BeCu<sub>2</sub>SiS<sub>4</sub> [#39] by HISS -> computed band gap 3.09 eV
Sn<sub>5</sub>SSe<sub>3</sub>Te [#107], under uniaxial strain of +1% in the [001] direction by HSE03 -> computed band gap 0.15 eV
rock-salt sodium chloride [#225] by HSE06@PBE -> computed band gap 6.49 eV; vs experiment: band gap = 8.5 eV (rock-salt, approximate)
MnFe<sub>2</sub>MgN [#123], -1% (001) biaxial strain by HSE06 -> computed band gap 0.00 eV
SrPbMgH<sub>6</sub> [#156], [0001], [1-100] shear strain component = +2.4% by SCAN0 -> computed band gap 3.01 eV
Mg3PN3 [P63/mmc] by HSE06 -> computed band gap 0.00 eV
Cs4Li3AgTi2Te8 [C2], +2% biaxial strain in the (001) plane by r²SCAN -> computed band gap 1.56 eV
BAlN<sub>2</sub> [#29] by LDA -> computed band gap 4.52 eV
RbKMoCl<sub>4</sub>Br<sub>2</sub> [#5], under uniaxial strain of +1.2% in the [001] direction by HSE06 -> computed band gap 1.30 eV
Ta<sub>2</sub>W<sub>3</sub>N<sub>5</sub> [#38], +2% (001) biaxial strain by r²SCAN -> computed band gap 0.00 eV
CuNbO<sub>3</sub> [#14], +1.6% (100) biaxial strain by PBEsol -> computed band gap 0.70 eV; vs experiment: unstrained CuNbO3 (phase not stated): band gap = 2.0 eV (approximate)
zirconium monosulfide [#129], +2% strain along the [100] axis, no transverse cell relaxation by HSE12s -> computed band gap 0.00 eV; vs experiment: unstrained ZrS (NaCl type, Fm-3m): band gap = 0 eV (a metal, no gap)
KNa<sub>2</sub>YCl<sub>6</sub> [#146], biaxially strained by +3% in the (0001) plane, cell otherwise fixed by HSE06 -> computed band gap 6.61 eV
rock-salt InN [Fm-3m] by PBEsol (remark: doubtful: the gap is so narrow that the bands may be crossed or inverted) -> computed band gap 0.04 eV; vs experiment: InN (phase not stated): band gap = 0.7 eV (approximate, revised value)
VSnO<sub>2</sub> [#166] by BLYP -> computed band gap 0.00 eV
Y<sub>6</sub>As<sub>2</sub>P<sub>3</sub>Te [#12], lattice parameters set to La<sub>6</sub>As<sub>2</sub>P<sub>3</sub>Te values by HSE06 -> computed band gap 0.00 eV
LuIBr [P21/m] by TM -> computed band gap 0.00 eV
Rh2Al2WNb [Imm2], at the lattice parameters of NbWRu2Rh2 by HSE06 -> computed band gap 0.00 eV
iron(II) bromide [#12] by HSE06 (remark: not the ground state; doubtful) -> computed band gap 2.94 eV
HgCd<sub>3</sub>S<sub>4</sub> [#160], lattice parameters set to HgZn<sub>3</sub>S<sub>4</sub> values by GAM -> computed band gap 1.28 eV
SnS2, sheet, +2% biaxial strain in its plane by HSE06@PBE -> computed band gap 2.47 eV
MgGa<sub>2</sub>S<sub>2</sub>Se<sub>2</sub> [#1] by GW (G₀W₀@r²SCAN) -> computed band gap 3.80 eV
Ge<sub>2</sub>SnS<sub>2</sub>Te [#164] by r²SCANh -> computed band gap 0.34 eV
Cd<sub>2</sub>InSbO<sub>6</sub> [#146] by revTPSS -> computed band gap 0.84 eV